formula & method & remark & result \\
\hline
a-Zr$_{0.91}$Y$_{0.09}$O$_{1.955}$ & DFT-r2SCAN & a learned potential made the glass & static dielectric constant 25.690 \\
amorphous B$_{12}$Fe$_{76}$Ge$_{12}$ alloy & DFT-r2SCAN & a learned potential made the glass & density 7.537 g/cm³; mean coordination 12.135; mean bond length 2.532 Å; formation energy 0.051 eV/atom \\